crystal  space group  system  method  remark  energy relative to the C2 order [meV/atom]
Ag2Ga2STe3  P1, triclinic  P1 order with 67% unlike pairs  PET-OMAD-S (machine-learned potential)  -  -0.093
Li2PbS2Se2Sn  P2, monoclinic  P2 order with 44% unlike pairs  AM05  doubtful: it includes the strain energy of another functional's geometry  4.851